First-principles data

Ru in P63/mmc, under a constant hydrostatic pressure of 4 GPa, in tension along [0001], other stresses relaxed, stress and strain counted from the hydrostatic state by r2SCAN => H(ε = 1%) − H(ε = 0) in tension 2.5 meV per atom, H(ε = 2.5%) − H(ε = 0) in tension 15.2 meV per atom, H(ε = 5%) − H(ε = 0) in tension 57.9 meV per atom, H(ε = 7.5%) − H(ε = 0) in tension 123.8 meV per atom
β-trisilicon tetranitride in P6_3/m, interstitial Ag (Ag_i), total magnetization (μB): 0 for q = -1, 1 for q = -2 by DD-r2SCAN (remark: one charge is never the lowest (negative U); from an extrapolated curve; such barriers missed their lab check, and real ones can be far lower) => classical thermal barrier for electron capture from the 1D configuration-coordinate model, starting charge state -1 0.41 eV, E_b (Marcus), electron capture, q = -1 0.17 eV, Marcus-theory energy barrier to hole capture, initial charge -2 1.77 eV
Ge–Pd pair (neutral atoms, isolated), lowest electronic state found, positive when Pd carries the partial positive charge by scalar-relativistic r2SCAN => dipole moment at R = 0.7 Å -2.43 D, dipole moment at R = 0.8 Å -2.23 D, dipole moment at R = 0.9 Å -1.67 D, dipole moment at R = 1 Å -0.17 D, dipole moment at R = 1.1 Å -1.65 D, dipole moment at R = 1.2 Å -1.23 D
alpha-quartz SiO2 in P3221, C on O's site, net spin 1 μB at charge -1 and 0 μB at charge -2 by r2SCAN + one-dimensional multiphonon theory with HSE06 coupling (remark: one vibration describes it poorly; other routes probably dominate; the repulsion is overstated; such values missed their lab check badly, and real capture can be far faster) => electron capture cross section by direct multiphonon emission at room temperature for the defect in charge state -1 2.4e-24 cm²